Computed values

1. Ni$_4$Si$_3$Ge (space group Pm, No. 6): DFT (PBEsol) density of states within about 0.4 eV of the Fermi energy 0.299 states/eV per atom
2. Ga$_4$AlAs$_5$(100) surface (space group I$\bar{4}$, No. 82), slab thickness = 9.1 Å: DFT (PBE) E$_{surf}$ 0.9 J/m²
3. TaNbO5 (space group Pmn21), P substituting for O (next to 2 Nb and 1 Ta), 1 in 20: DFT (PBE) M$_{tot}$ per cell 1 μB, largest on-site spin moment 0.371 μB
4. VSn$_3$O$_8$ (space group Immm, No. 71): AM05 magnetic moment 0.1 μ_B/atom
5. ZnGa2S4 (space group I-42m), (101) surface, 9.3 Å film: DFT (PBEsol) VBM depth below vacuum 6.3 eV
6. ferroelectric orthorhombic hafnia(100) surface, slab thickness = 5.2 Å: DFT (PBEsol) conduction band minimum below the vacuum level 3.3 eV; vs measured: HfO2 (phase not stated): electron affinity 2.7 eV
7. MoPt, (100) thin film, ~11 Å thick ({0001} of the parent hexagonal lattice), outermost Mo replaced by Co: BLYP magnetic moment 0.4 μ_B/atom
8. ZrTiSi$_4$(110) surface (space group F222, No. 22), slab thickness = 4.3 Å: DFT (PBE) density of states within about 0.2 eV of the Fermi energy 0.465 states/eV per atom